Within DFT-HSE06, the (010) surface of Be2Zn3SSe4 (Cm) (3.8 Å film) is found to have a calculated energy gap of 4.02 eV.